Simulation summary

crystal, system, method, remark, QCC C_Q for In-115 [MHz], asymmetry parameter η of the electric field gradient tensor
amorphous InGaZnO4, "In atom (neighbours O at 2.07, 2.09, 2.19, 2.20 and 2.21 Å; nearest metal In at 3.23 Å; 2.36 Å from the defect) at an O vacancy (charge +2; the missing O was bonded to 1 In, 2 Ga and 1 Zn; nearest metals Ga at 2.3 Å, In at 2.4 Å, Ga at 2.5 Å, Ga at 2.8 Å and Zn at 2.9 Å)", LAK on r2SCAN geometries, "such values missed their lab check, which had only other elements; a learned potential made the glass", 291, 0.21